[harmonic transition-state theory on optB88-vdW//rev-vdW-DF2] reaction Ru(EtCp)2* → Ru(EtCp)* + (EtCp)* on Ru(0001) precovered with 7.5 O per nm², surface cell area 1.59 nm² (remark: the same calculation in rev-vdW-DF2 missed its lab check on clean surfaces' barriers; DFT didn't follow the whole path; may be too fast, as any rise to the separated fragments isn't counted): log10 of the forward rate coefficient in s⁻¹ at 200 °C = -3.7, log10 of the forward rate coefficient in s⁻¹ at 300 °C = -0.7, log10 of the forward rate coefficient in s⁻¹ at 400 °C = 1.3, decadic logarithm of the reactive sticking coefficient at 300 °C in the absence of blocking by the layer = -6.6
[harmonic transition-state theory on r2SCAN+rVV10//rev-vdW-DF2] reaction Rh(C2H4)2(Cp)* → Rh(cyclo[CCHCHCHCH])(C2H4)2* + H* on Rh(111) precovered with 10.2 O per nm², surface cell area 1.57 nm² (remark: the same calculation in rev-vdW-DF2 missed its lab check on clean surfaces' barriers; includes a transfer of charge that depends on the cell, and is probably overstated; the slab's lower magnetic state isn't used; may be too fast, as any rise to the separated fragments isn't counted): log10 of the forward rate coefficient in s⁻¹ at 200 °C = 10.0, log10 of the forward rate coefficient in s⁻¹ at 300 °C = 10.5, log10 of the forward rate coefficient in s⁻¹ at 400 °C = 10.8